First-principles data

Compound & Case & Functional & Remark & Result \\
\hline
MoCl$_5$ on the clean rutile TiO$_2$(110) surface & coverage 0.87 per nm², intact & HSE06-D3//r²SCAN+rVV10 & not checked against measurements; depends on the slab's thickness; at best metastable, as a reacted form is lower in r2SCAN+rVV10 & energy of adsorption, negative when adsorption is favorable -1.29 eV \\
SiMe3Cl adsorbed on bare tetragonal SrTiO3(001), SrO-ended & coverage 0.83 per nm², intact & HSE06-D3//r²SCAN+rVV10 & not checked against measurements; the real surface's reconstruction is left out; at best metastable, as a reacted form is lower in r2SCAN+rVV10 & energy of adsorption, negative when adsorption is favorable -0.90 eV \\
IrCp(CO)2 adsorbed on Ir(111) precovered with 5.0 O per nm² & 1.61 nm² cell & rev-vdW-DF2 & this method missed its lab check on clean surfaces; an adsorbate's ring lies on the surface, and has nearly left its metal & E$_{ad}$ (negative = bound) -2.85 eV; coverage-induced change in adsorption energy from the clean surface (positive if weaker) 0.70 eV \\
Al(CH$_3$)$_2$Cl adsorbate on a NiAl(110) slab with Al/Ni termination and 3.7 preadsorbed C5H5 per nm² & 1.64 nm² cell & RPBE//rev-vdW-DF2 & the same calculation in rev-vdW-DF2 missed its lab check on clean surfaces & E$_{ad}$ (negative = bound) 0.08 eV \\
MoCl$_5$ on fluorinated wurtzite ZnO(10$\bar{1}$0) with 11.9 F/nm² & coverage 0.75 per nm², intact & RPBE-D3//r²SCAN+rVV10 & not checked against measurements; partly dissociated, with a bond stretched by over 18%; the surface is metastable, as it has a lower form; at best metastable, as a reacted form is lower in r2SCAN+rVV10; a bond of the surface opens & energy of adsorption, negative when adsorption is favorable -1.63 eV \\
SiMe3Cl adsorbed on hydroxylated monoclinic ZrO2(-111), with 2.3 terminal OH, 2.3 bridging OH and 2.3 H2O per nm² & coverage 0.75 per nm², intact & HSE06-D3//r²SCAN+rVV10 & not checked against measurements; at best metastable, as a reacted form is lower in r2SCAN+rVV10 & energy of adsorption, negative when adsorption is favorable -0.79 eV \\
SiCl4 adsorbed on Si-terminated PtSi(011) (axes b < a < c) precovered with 17.7 Pt per nm² & 1.58 nm² cell & optB88-vdW//rev-vdW-DF2 & the same calculation in rev-vdW-DF2 missed its lab check on clean surfaces & E$_{ad}$ (negative = bound) -0.74 eV \\
RuO$_3$ on the Al/Ru-terminated (110) surface of RuAl & - & r²SCAN+rVV10//rev-vdW-DF2 & the same calculation in rev-vdW-DF2 missed its lab check; some starts fell apart, so it may be short-lived; the slab's lower magnetic state isn't used & E$_{ad}$ (negative = bound) -5.89 eV; formation energy, ΔE$_{form}$, using solid Ru, H$_2$O gas and H$_2$ gas as references 0.82 eV \\